First-principles data

gaseous TaF5(NMe3), name: pentafluoro(trimethylamine)tantalum by ωB97M-V without VV10//ωB97X-D3(BJ) => electric dipole moment 5.54 D
two-atom system of uncharged Se and Ta in free space, μ < 0 if Ta is δ−, lowest-energy electronic solution found by scalar-relativistic r2SCAN => dipole moment at a separation of 1.4 Å 0.14 D, dipole moment at a separation of 1.5 Å 0.82 D, dipole moment at a separation of 1.6 Å 1.31 D, dipole moment at a separation of 1.8 Å 2.01 D, dipole moment at a separation of 2 Å 2.68 D
two-atom system of uncharged Ga and Te in free space, μ < 0 if Te is δ−, lowest-energy electronic solution found by scalar-relativistic r2SCAN (remark: the basis may hold a barely bound electron too tightly) => dipole moment at a separation of 0.4 Å -1.72 D
gaseous RhH(CH3O)(acac), acac: acetylacetonate by ωB97X-D3(BJ) => electric dipole moment 3.14 D